We ran r2SCAN+rVV10 on a polar Pca2_1 Hf0.5Zr0.5O2(001) slab between the (0001) faces of two rhenium electrodes shorted together (hcp rhenium strained onto a cation-ordered film of 8 cation planes, sharp-interface monodomain model, polarization relative to the cubic CaF₂-type structure) (remark: this method missed its lab check; the electrode is strained by up to 5.5%; includes any change in the interface's bonding) and found that its change in electron Schottky barrier height on polarization reversal (P away from minus toward the electrode) is -0.92 eV and its effective interfacial screening length is -0.064 angstrom.
When a shorted Hf0.5Zr0.5O2-based FeCAP (Pca21 phase, (001) orientation) with CoSi2(001) electrodes terminated by silicon (t = 12 cation layers, ordered alloy, fluorite CoSi2 strain-matched to the film, abrupt monodomain model, P = 0 for cubic fluorite) is calculated with PBEsol on r2SCAN+rVV10 geometries (remark: the same calculation in r2SCAN+rVV10 missed its lab check; the electrode is strained by up to 5.1%; includes any change in the interface's bonding), the change in electron Schottky barrier height on polarization reversal (P away from minus toward the electrode) is -0.03 eV.
When a polar Pca2_1 HfO2(111) slab between the (0001) faces of two ruthenium electrodes shorted together (6 cation planes thick, hcp Ru strained to fit the film, abrupt single-domain model, polarization counted from cubic fluorite, with 1/2 O added and 1/2 H added for each outermost cation at its top interface, at the top electrode) is calculated with PBEsol with a finer k-mesh on r2SCAN+rVV10 geometries (remark: the same calculation in r2SCAN+rVV10 missed its lab check; includes any change in the interface's bonding), the change in electron Schottky barrier height on polarization reversal (P away from minus toward the electrode) is 0.14 eV.
When (001)-oriented polar orthorhombic Hf0.5Zr0.5O2 (space group Pca2_1) between short-circuited oxygen-terminated RuO2(100) electrodes (8 cation planes thick, ordered alloy, rutile RuO2 strained to fit the film, abrupt single-domain model, polarization counted from cubic fluorite, with 1 O removed for each outermost cation at its top interface, at the top electrode) is calculated with LDA on r2SCAN+rVV10 geometries (remark: the same calculation in r2SCAN+rVV10 missed its lab check; an electrode reconstructed; sensitive to spin; includes any change in the interface's bonding), the change in electron Schottky barrier height on polarization reversal (P away from minus toward the electrode) is -0.14 eV.
When a short-circuited metal-insulator-metal stack (metal: Pt(111), insulator: wurtzite Al0.67Sc0.33N(0001)) (8 cation planes thick, ordered alloy with zigzag chains of the rarer cation, fcc Pt strained to fit the film, abrupt single-domain model, with Nb in place of the metal of the electrode's first plane at its top interface, at the bottom electrode) is calculated with LDA on r2SCAN+rVV10 geometries (remark: the same calculation in r2SCAN+rVV10 missed its lab check; an electrode reconstructed; includes any change in the interface's bonding), the change in electron Schottky barrier height on polarization reversal (P away from minus toward the electrode) is -0.40 eV.
We ran TASK on r2SCAN+rVV10 geometries on the short-circuited Pt/o-Hf0.5Zr0.5O2/Pt heterostructure (polar Pca2_1 phase, all layers (111)-oriented) (6 cation planes thick, ordered alloy, fcc Pt strained to fit the film, abrupt single-domain model, polarization counted from cubic fluorite, with Nb in place of all the outermost cations and 1/2 O added for each outermost cation at its top interface, at the top electrode) (remark: the same calculation in r2SCAN+rVV10 missed its lab check; an electrode reconstructed; rough, as the potential in the film isn't linear; includes any change in the interface's bonding) and found that its change in electron Schottky barrier height on polarization reversal (P away from minus toward the electrode) is -0.08 eV.
We ran r2SCAN+rVV10 on a shorted capacitor of wurtzite AlN (0001) between Pt(111) electrodes (8 cation planes thick, fcc Pt strained to fit the film, single domain, with 1/3 O added for each outermost cation at its top interface, at the top electrode) (remark: this method missed its lab check; an electrode reconstructed; an interface reacted; includes any change in the interface's bonding) and found that its change in electron Schottky barrier height on polarization reversal (P away from minus toward the electrode) is 1.18 eV and its effective interfacial screening length is 0.040 angstrom.
We ran TASK on r2SCAN+rVV10 geometries on (001)-oriented polar orthorhombic HfO2 (space group Pca2_1) between short-circuited titanium-terminated TiN(111) electrodes (8 cation planes thick, rock-salt TiN strained to fit the film, abrupt single-domain model, polarization counted from cubic fluorite, with 1/2 O added for each outermost cation at its top interface, at the bottom electrode) (remark: the same calculation in r2SCAN+rVV10 missed its lab check; includes any change in the interface's bonding) and found that its change in electron Schottky barrier height on polarization reversal (P away from minus toward the electrode) is -0.25 eV.